DFT results

SOGGA predicts that Cu2ZnGeS2Te2 in Fmm2 has a density of states within about 0.4 eV of the Fermi energy of 0.161 states/eV per atom.